DFT results

compound; space group; system; method; remark; surface energy [J m-2]; experiment
InAlN2; Pmc21; (010) surface, 11.5 Å film; GGA-PBE; doubtful: it includes the strain energy of another functional's geometry; 1.49; -
(001) cadmium(II) oxide surface; Fm-3m; film thickness 14.1 Å; optB86b-vdW; doubtful: it includes the strain energy of another functional's geometry; 0.82; CdO (Fm-3m): mean surface energy 0.5 J/m² (rough surface enthalpy from heat of dissolution of powder, heat of solution calorimetry)
(010) CuGaSeTe surface; Cc; film thickness 4.1 Å; PET-OMAD-S (machine-learned potential); -; 0.33; -
(110) Li4CaN2 surface; I4_1/amd; film thickness 6.6 Å; MACE-MPA-0+D3(BJ) (machine-learned potential); -; 1.99; -
(010) ordered W0.5Mo0.5 surface; Cmmm; film thickness 8.9 Å; PET-OMAD-S (machine-learned potential); -; 3.24; -
(001) tetragonal lanthanum niobate surface; -; film thickness 8.6 Å; PET-OMAD-S (machine-learned potential); -; 0.37; -
(010) GeSi2N4 surface; P2_1/m; film thickness 5.9 Å; PBE+D3(BJ); doubtful: it includes the strain energy of another functional's geometry; 2.69; -
NaCuAs; P63/mmc; (11-20) surface, 4.1 Å film; PET-OMat-S (machine-learned potential); -; 0.63; -
(010) In2GaPAs2 surface; Imm2; film thickness 4.2 Å; GGA-PBEsol; -; 0.51; -
Ti4Al2CN; P-3m1; (10-10) surface, 10.4 Å film; PET-OMat-S (machine-learned potential); -; 2.42; -
(11-20) ordered Cd0.5Hg0.5S0.5Te0.5 surface; P3m1; film thickness 6.5 Å; SevenNet-l3i5 (machine-learned potential); -; 0.10; -
(110) L10 CoNi surface; -; film thickness 6.9 Å; GGA-PBEsol; -; 2.77; -
(001) CoCu2 surface; I4/mmm; film thickness 5.5 Å; GGA-PBEsol; -; 1.88; -
RuFe; Pm-3m; (110) surface, 4.2 Å film; MACE-MPA-0 (machine-learned potential); -; 2.04; -
(11-20) ilmenite-type lithium tantalate surface; R-3; film thickness 7.9 Å; AM05; -; 1.08; -
(110) CsCl-type CoFe surface; -; film thickness 10.0 Å; GGA-PBE; -; 2.29; -
(100) TiTaO4 surface; I-4m2; film thickness 5.9 Å; GGA-PBE; -; 0.76; -
(10-10) zinc(II) oxide surface; -; film thickness 8.5 Å; MACE-MPA-0+D3(BJ) (machine-learned potential); -; 1.19; -
(001) scheelite-type silver perrhenate surface; -; film thickness 8.5 Å; GGA-PBEsol; -; 0.22; -
(010) AgAl3 surface; P2/c; film thickness 11.5 Å; PET-OMAD-S (machine-learned potential); -; 0.90; -
(001) palladium surface; -; film thickness 17.7 Å; PET-OMat-S (machine-learned potential); -; 1.48; Pd (fcc, Fm-3m): mean surface energy 2.1 J/m²
(100) ordered Hf0.5Zr0.5N surface; Pmmn; film thickness 7.9 Å; GGA-PBEsol; -; 2.82; -
(11-20) PbAs2O6 surface; P-31m; film thickness 7.5 Å; GGA-PBEsol; doubtful: it includes the strain energy of another functional's geometry; 0.79; -
(11-20) ordered Mg0.5Cd0.25Zn0.25S surface; R-3m; film thickness 5.5 Å; GGA-PBEsol; -; 0.95; -
(110) ordered W0.25Mo0.75 surface; Cmme; film thickness 7.8 Å; EAM (force field); -; 2.65; -
Ag; Fm-3m; (001) surface, 10.4 Å film; EAM (force field); -; 0.70; Ag (Fm-3m): mean surface energy 1.14 J/m² (crystal-vapour)
Al2O3; R3m; (11-20) surface, 7.5 Å film; r²SCAN; -; 1.74; Al2O3 (phase not stated): mean surface energy 0.905 J/m² (face)
TiSe; Pnma; (001) surface, 15.7 Å film; GGA-PBE; -; 1.06; -
galena (lead(II) sulfide); -; (001) surface plane, film thickness 6.0 Å; GGA-PBE; -; 0.11; -
(11-20) tungsten phosphide surface; P-6m2; film thickness 11.2 Å; LDA; doubtful: it includes the strain energy of another functional's geometry; 2.77; -
(100) RhCo surface; Pmmn; film thickness 7.8 Å; LDA; -; 3.07; -
HfSnS4; Imma; (110) surface, 10.2 Å film; rev-vdW-DF2; doubtful: it includes the strain energy of another functional's geometry; 0.52; -